DFT results

| crystal | symmetry | case | theory | result |
|---|---|---|---|---|
| Hf$_{2}$RuAl$_{3}$ | R$\bar{3}$m, #166 | neutral Vac$_{Hf}$ center, 24-atom cell | HSEsol | N(E) within ~0.4 eV of E$_{F}$ 0.496 states/eV per atom |
| SrRu$_{2}$IrGa$_{4}$ | R$\bar{3}$m, #166 | neutral Sr$_{i}$ center, 32-atom cell | r2SCAN | N(E) within ~0.4 eV of E$_{F}$ 0.497 states/eV per atom |
| ZrMnZn4 | F-43m | neutral Mn-on-Zn antisite, 24-atom cell | r²SCAN+rVV10 | N(E) within ~0.4 eV of E$_{F}$ 0.505 states/eV per atom; spin polarization around the Fermi energy -59.09 %; total spin magnetic moment of the cell 9.286 μB; highest spin moment of any atom 3.580 μB |
| NbVAl$_{2}$ | P4/mmm, #123 | Cr$_{V}$ center, 25% Cr | PBEsol | N(E) within ~0.4 eV of E$_{F}$ 0.719 states/eV per atom; spin polarization around the Fermi energy 6.71 %; total spin magnetic moment of the cell 1.063 μB; highest spin moment of any atom 1.113 μB |
| Ni$_{6}$Zn$_{2}$N | P4/mmm, #123 | Hg$_{Zn}$ center, 1 in 8 | HISS | N(E) within ~0.4 eV of E$_{F}$ 0.385 states/eV per atom |
| Y10Ga3Bi3 | P-62m | Lu substituting for Y (next to 3 Bi, 2 Ga and 10 Y), 1 in 20 | r2SCAN | N(E) within ~0.4 eV of E$_{F}$ 0.622 states/eV per atom |
| Co7Pd2Ni5 | P3m1 | Al substituting for Co (site 6 of 7), 14.3% Al | LDA | N(E) within ~0.4 eV of E$_{F}$ 1.394 states/eV per atom; spin polarization around the Fermi energy -47.15 %; total spin magnetic moment of the cell 11.67 μB; highest spin moment of any atom 1.604 μB |
| NbMn$_{4}$P$_{2}$ (001) | P4$_{2}$/mnm, #136 | 9.0 Å film | PBEsol | N(E) within ~0.4 eV of E$_{F}$ 1.071 states/eV per atom |
| Sr$_{2}$Pd$_{4}$SnSb$_{3}$ | P$\bar{4}$m2, #115 | neutral Vac$_{Sb}$ center (4-fold site), 30-atom cell | HSE06 | N(E) within ~0.4 eV of E$_{F}$ 0.413 states/eV per atom |
| Zr3NbGa2C2 | P3m1 | - | BLYP | N(E) within ~0.4 eV of E$_{F}$ 0.394 states/eV per atom |
| Mg$_{2}$TiRh$_{4}$In | P4/mmm, #123 | Si$_{In}$ center, 1 in 4 | r2SCAN | N(E) within ~0.4 eV of E$_{F}$ 0.243 states/eV per atom |
| LaGa$_{2}$ | Fd$\bar{3}$m, #227 | Pb$_{Ga}$ center, 25% Pb | r²SCAN+D3(BJ) | N(E) within ~0.4 eV of E$_{F}$ 0.475 states/eV per atom |